Within r²SCAN, Ba3Bi2ScO9 in P-3m1, no. 164 is found to have a color coordinate L* of 48, a CIELAB a* of -8, a colour coordinate b* of 2 and a C* of 8. Within r²SCAN, SrPdSn2Ge in I4mm, no. 107 is found to have a color coordinate L* of 80, a CIELAB a* of -1, a colour coordinate b* of -3 and a C* of 3. LuNiGe2 in Immm was studied in r²SCAN, where its color coordinate L* equals 77, its CIELAB a* equals -2, its colour coordinate b* equals 3 and its C* equals 4. Ti6RhSn2 in P-62m, no. 189 was studied in r²SCAN, where its color coordinate L* equals 76, its CIELAB a* equals 2, its colour coordinate b* equals 3 and its C* equals 4.